CaW2B6 (space group Immm), C substituting for B (8-fold site), 1 in 18 by DFT (PBEsol) → average DOS within approximately ±0.4 eV of the Fermi level 0.242 states/eV per atom
lithium barium indium chloride LiBaInCl₆ (space group P312, trigonal), (112̄0) slab, 13.1 Å thick film by DFT (r2SCAN) → surface energy γ 0.22 J m⁻²
cadmium tin sulfide CdSnS₂ (space group P6₃mc, hexagonal), (112̄0) slab, 9.9 Å thick film by DFT (r2SCAN) → theoretical E_gap 1.81 eV
Mn-In compound MnIn (space group P4/mmm, tetragonal) by BEEF-vdW → average DOS within approximately ±0.4 eV of the Fermi level 0.752 states/eV per atom, spin polarisation near the Fermi level -42.35 %, max. atomic spin moment ms 3.405 μB